Calculated properties

With DFT (PBEsol), we obtain for manganese actinium oxide (MnAc<sub>2</sub>O<sub>4</sub>) (I4/mmm) a transverse speed of sound in a polycrystal of 2.579 km/s and an elastic Debye temperature of 353.2 K.
Calculations on mercury lead magnesium telluride (HgPbMg<sub>2</sub>Te<sub>4</sub>) (C2/m) with DFT (r2SCAN) yield a formation energy of -0.6 eV/atom.
Calculations on La2CuO4 (Cmce) (+3% uniaxial strain along [010]) with vdW-DF3-opt2 yield a density of states within about 0.4 eV of the Fermi level of 0.134 states/eV per atom.
With MACE-MPA-0 (machine-learned potential), we obtain for the Co-Pt-Al compound CoPtAl<sub>6</sub> (P-6m2) a volume of 15 Å³/atom.
With hybrid DFT (HSE06), we obtain for the Hf-Ti-Cu compound Hf<sub>3</sub>TiCu<sub>2</sub> (Amm2) a density of states within about 0.2 eV of the Fermi level of 0.384 states/eV per atom.
With PET-OMat-S (machine-learned potential), we obtain for the Pt-Ni compound Pt<sub>3</sub>Ni<sub>5</sub> (P4/mmm) a shear modulus (Hill average) of 85.95 GPa, a Young's modulus (Hill average) of 226.9 GPa, an elastic constant C11 of 341.5 GPa, an elastic constant C12 of 138.0 GPa, an elastic constant C13 of 173.6 GPa and an elastic constant C33 of 246.9 GPa.
With DFT (PBEsol), we obtain for FeCo7 (Pmmm) a density of states within about 0.2 eV of the Fermi level of 1.045 states/eV per atom, a spin polarisation near the Fermi level of -67.24 % and a largest spin moment on one atom of 2.451 μB.
With BEEF-vdW, we obtain for the Y-Au-Sn compound YAu<sub>2</sub>Sn (Fm-3m) a calculated band gap of 0.0 eV.
Calculations on the Mo-Nb compound Mo<sub>3</sub>Nb<sub>7</sub> (C2/m) with BEEF-vdW yield a density of states within about 0.2 eV of the Fermi level of 0.941 states/eV per atom.
Calculations on the Nb-Fe-Au compound Nb<sub>3</sub>Fe<sub>2</sub>Au (P4/mmm) with DFT (PBEsol) (remark: without LO-TO splitting) yield a highest zone-center phonon frequency of 267 cm-1.
Calculations on Al1 As1 S1 Se3 (P1) (+1.6% [010] uniaxial strain) with hybrid DFT (HSE06) yield a volume of 28 Å³/atom.
With DFT (r2SCAN), we obtain for the Hf-Pd compound HfPd<sub>7</sub> (Fm-3m) (under 3 GPa pressure) a volume of 15 Å³/atom.
Calculations on FePtSe (P-3m1) with rSCAN (remark: doubtful: it includes the strain energy of another functional's geometry) yield a formation energy of -0.1 eV/atom.
With hybrid DFT (HSE06), we obtain for Pb3 S1 Se1 Sn1 Te2 (Pmm2) (Pmm2-ordered, unlike-pair fraction 46%) a lattice constant a of 4.400 Å, a lattice constant b of 6.318 Å, a lattice constant c of 8.856 Å, a density of 7.464 g/cm³ and a mean distance to the nearest neighbour of 3.042 Å.
With r²SCAN+D3(BJ), we obtain for C<sub>4</sub>H<sub>9</sub>NO<sub>2</sub>Se (P-1) (ε = +1% along [010], all other strain components zero) (remark: doubtful) a hole mass (harmonic mean over directions) of 2.699 m_e.
With PBEsol+DMFT, we obtain for potassium iron sulfide (KFe<sub>2</sub>S<sub>2</sub>) (I4/mmm) a largest lasting moment of a d shell in the paramagnet of 0.262 μB, a largest instantaneous moment of a d shell of 1.823 μB and a mass enhancement of the quasiparticles of 1.419.
Calculations on the Ta-Pd-Au compound TaPd<sub>4</sub>Au<sub>3</sub> (I4/mmm) with PET-OMat-S (machine-learned potential) yield a shear modulus (Hill average) of 51.66 GPa, a Young's modulus (Hill average) of 139.8 GPa, a highest zone-centre vibration of the computed cell of 199.6 cm⁻¹, a Poisson's ratio (Hill average) of 0.353, a longitudinal speed of sound in a polycrystal of 3.885 km/s and a transverse speed of sound in a polycrystal of 1.850 km/s.
Calculations on C<sub>5</sub>H<sub>6</sub>N<sub>2</sub>O<sub>4</sub> (P-1) with HSE06+D3 yield a calculated band gap of 5.0 eV.
Calculations on yttrium iron oxide (Y<sub>2</sub>FeO<sub>4</sub>) (I4/mmm) (under 6 GPa pressure) with DFT (r2SCAN) yield a change in volume of -4.196 %.
Calculations on K3AlF6 (Fm-3m) (-1% biaxial strain in the (001) plane) with DFT (r2SCAN) yield a calculated smallest direct gap of 7.527 eV.
With r²SCAN+SOC, we obtain for MoFeIr2 (P4/mmm) a density of states within about 0.2 eV of the Fermi level of 0.639 states/eV per atom.
Calculations on Bi4Ti3O12 (I4/mmm) (at 7.5 GPa) with hybrid DFT (HSE06) (remark: doubtful: the result may have an error that comes from the set-up or the analysis) yield an onset of strong absorption (10 per μm) of 4.489 eV, a reflectance at 589 nm of 19.59 %, a refractive index at 589 nm of 2.588, a refractive index at 193 nm of 2.626 and an extinction coefficient at 193 nm of 1.949. As measured, Bi4Ti3O12 (phase not stated) at ambient pressure has a refractive index of 2.59 (single crystal).
With DFT (r2SCAN), we obtain for Co2NiCu3Sn2 (Pm) (+1% uniaxial strain along [001], other dimensions held) a net magnetic moment of 0.4 μB/atom.
Calculations on Al2 As1 Ga1 In1 P3 (Pm) with DFT (r2SCAN) yield a lattice constant a of 6.535 Å, a lattice constant b of 3.963 Å, a lattice constant c of 6.869 Å, a density of 3.793 g/cm³, a mean distance to the nearest neighbour of 2.395 Å and a β of the conventional cell of 90.04 °.
With DFT-LDA, we obtain for lithium nitride (P6/mmm) a mean electron effective mass of 0.36 m_e.
With DFT (PBEsol), we obtain for the Co-Ni-Cu compound Co<sub>4</sub>NiCu<sub>3</sub> (R-3m) ((10-10) biaxial strain, ε = +0.5%) a density of states within about 0.2 eV of the Fermi level of 1.075 states/eV per atom, a spin polarisation near the Fermi level of -71.96 %, a largest spin moment on one atom of 1.610 μB, an energy relative to the unstrained cell of 0.522 meV/atom and a mean in-plane stress, positive in tension of 1.689 GPa.
With DFT (r2SCAN), we obtain for As1 B5 P2 Sb2 (R3m) a density of 4.931 g/cm³, a mean distance to the nearest neighbour of 2.055 Å, a lattice constant a of 3.457 Å, a lattice constant c of 84.79 Å and a mean distance from the B site to its 4 nearest neighbours of 2.120 Å.
With MACE-MPA-0 (machine-learned potential), we obtain for the Sc-Zr-Pd compound Sc<sub>3</sub>ZrPd<sub>2</sub> (P4/mmm) a lowest optical phonon at the zone centre (negative if imaginary) of 72.56 cm⁻¹.
With DFT-LDA, we obtain for the Re-Ru-Fe-Al compound ReRuFeAl (F-43m) a net magnetic moment of 0.4 μB/atom.
Calculations on gallium bismuthide (P2/m) with MACE-MPA-0 (machine-learned potential) yield a formation energy of 0.1 eV/atom.
Calculations on the La-Ag-Zn compound La<sub>5</sub>Ag<sub>4</sub>Zn (P4/mmm) with PET-OMAD-S (machine-learned potential) (remark: doubtful: it relaxed to a cell whose proportions differ from the given one's by over 8%) yield a shear modulus (Hill average) of 10.65 GPa, a Young's modulus (Hill average) of 29.90 GPa, an elastic constant C11 of 64.02 GPa, an elastic constant C12 of 55.77 GPa, an elastic constant C13 of 49.49 GPa and an elastic constant C33 of 49.45 GPa.
With DFT (PBEsol), we obtain for the Al-Fe-Ir-Rh compound Al<sub>4</sub>Fe<sub>2</sub>IrRh (P4/mmm) (fixed Ti<sub>4</sub>Fe<sub>2</sub>IrRh cell) a mean distance to the nearest neighbour of 2.604 Å and a mean distance from the Al site to its 8 nearest neighbours of 2.605 Å.